Simulation summary

We ran r2SCAN molecular dynamics on one impact of a neutral 12 eV He atom on bare Si(100)-p(2×2) surface with asymmetric dimers (normally incident, aimed 1.79 Å from a top-layer Si atom and 0.84 Å from one 1.4 Å deep, substrate temperature 0 K, depths relative to the highest substrate atom, negative above it) (remark: one trajectory, not a mean) and found that its distance from the projectile to its nearest atom (at 0.5 fs) is 3.01 Å, its distance from the projectile to its nearest atom (at 3.3 fs) is 2.52 Å, its distance from the projectile to its nearest atom (at 6 fs) is 2.13 Å, its distance from the projectile to its nearest atom (at 8.9 fs) is 1.92 Å, its distance from the projectile to its nearest atom (at 11.9 fs) is 1.57 Å and its distance from the projectile to its nearest atom (at 15.2 fs) is 1.32 Å.
When one impact of a neutral 6.8 eV Xe atom on bare Pt(111) (incident at 30° from the normal, on a line that passes 1.53 Å from Pt at the top and 1.72 Å from Pt at the top, slab at 0 K, depths below the host's highest atom, negative above it) is calculated with r2SCAN molecular dynamics (remark: one trajectory, not a mean), the distance from the projectile to its nearest atom (at 122.6 fs) is 2.43 Å, the distance from the projectile to its nearest atom (at 158.6 fs) is 2.59 Å, the distance from the projectile to its nearest atom (at 218.6 fs) is 3.17 Å, the distance from the projectile to its nearest atom (at 248.6 fs) is 3.56 Å, the distance from the projectile to its nearest atom (at 278.6 fs) is 4.01 Å and the distance from the projectile to its nearest atom (at 338.6 fs) is 4.57 Å.
We ran r2SCAN molecular dynamics on one impact of a neutral 25 eV Cl atom on bare W(110) (incident along the normal, on a line that passes 0.87 Å from W at the top and 0.84 Å from W 2.1 Å below the top, slab at 0 K, depths below the host's highest atom, negative above it) (remark: one trajectory, not a mean) and found that its distance from the projectile to its nearest atom (at 31.5 fs) is 1.90 Å, its distance from the projectile to its nearest atom (at 38.7 fs) is 1.87 Å, its distance from the projectile to its nearest atom (at 45.4 fs) is 2.21 Å, its distance from the projectile to its nearest atom (at 51.7 fs) is 2.71 Å, its distance from the projectile to its nearest atom (at 58.2 fs) is 3.17 Å and its distance from the projectile to its nearest atom (at 64.8 fs) is 3.41 Å.
We ran r2SCAN molecular dynamics on one impact of a neutral 35 eV Ar atom on bare monoclinic HfO2(-111) (incident along the normal, aimed at a point 0.1 Å from the middle of the widest gap between the top atoms, on a line that passes 0.30 Å from O 2.0 Å below the top and 1.78 Å from Hf 1.5 Å below the top, slab at 0 K, depths below the host's highest atom, negative above it) (remark: one trajectory, not a mean) and found that its distance from the projectile to its nearest atom (at 28.9 fs) is 1.56 Å, its distance from the projectile to its nearest atom (at 39.9 fs) is 1.57 Å, its distance from the projectile to its nearest atom (at 83.1 fs) is 2.32 Å, its distance from the projectile to its nearest atom (at 115.8 fs) is 3.00 Å, its distance from the projectile to its nearest atom (at 130.3 fs) is 3.17 Å and its distance from the projectile to its nearest atom (at 158.8 fs) is 3.67 Å.
When one impact of a neutral 5 eV Ar atom on graphite(0001) (incident at 60° from the normal, on a line that passes 1.42 Å from C at the top and 1.17 Å from C at the top, slab at 0 K, depths below the host's highest atom, negative above it) is calculated with r2SCAN molecular dynamics (remark: one trajectory, not a mean), the distance from the projectile to its nearest atom (at 72.8 fs) is 2.58 Å, the distance from the projectile to its nearest atom (at 88.4 fs) is 2.80 Å, the distance from the projectile to its nearest atom (at 104 fs) is 3.09 Å, the distance from the projectile to its nearest atom (at 119.6 fs) is 3.26 Å, the distance from the projectile to its nearest atom (at 150.7 fs) is 3.46 Å and the distance from the projectile to its nearest atom (at 166.3 fs) is 3.68 Å.